| Compound | Symmetry | Case | Theory | Remark | Result |
|---|---|---|---|---|---|
| Zr4NiSn | I422 | with the lattice vectors of Zr4NiGe | r²SCAN+rVV10 | - | calculated band gap 0.0 eV |
| BeZnI3Br | P1 | - | PBEsol+D3(BJ) | doubtful: it includes the strain energy of another functional's geometry | energy of mixing from BeZnI4 and BeZnBr4 in the I222 structure 5.310 meV/atom |
| hafnium monosulfide | I41md | - | BLYP | - | volume 18 Å³/atom |
| La6MnZnN2 | I4/mmm | - | LDA | - | density of states within about 0.2 eV of the Fermi level 0.996 states/eV per atom; spin polarisation near the Fermi level -9.42 %; largest spin moment on one atom 3.489 μB |
| AsTe3 | P4/mmm | - | PBEsol | - | bulk modulus 64 GPa |
| Li2AgAuS2 | C2/m | - | r²SCAN+D3(BJ)-ATM | - | mean electronic relative permittivity 5.677; long-wavelength refractive index (mean over directions) 2.383 |
| Cr2Ni5Pt | I4/mmm | - | rev-vdW-DF2 | doubtful: it includes the strain energy of another functional's geometry | formation energy 0.0 eV/atom |
| ordered Mg0.5Zn0.5Cu | Fm-3m | - | LDA | - | density of states within about 0.2 eV of the Fermi level 0.255 states/eV per atom; mean Fermi velocity 12.43 10⁵ m/s; shear modulus (Hill average) 40.44 GPa; Young's modulus (Hill average) 108.7 GPa; elastic constant C11 132.7 GPa; elastic constant C12 108.5 GPa |
| PdNi2Ga | P4/mmm | -0.8% biaxial strain in the (110) plane | revTPSS | - | magnetic moment 0.2 μB/atom |
| Ni5Al3 | Cmmm | +3% biaxial strain in the (010) plane | WC | - | density of states within about 0.2 eV of the Fermi level 0.465 states/eV per atom |
| BaSr2Ca2O5 | C2/m | - | HISS+SOC | - | calculated band gap 5.2 eV |
| L12 TaRh3 | - | [110] axis strained by -3.6%, remaining dimensions unchanged | HSE06 | without LO-TO splitting | highest zone-center phonon 288 cm-1 |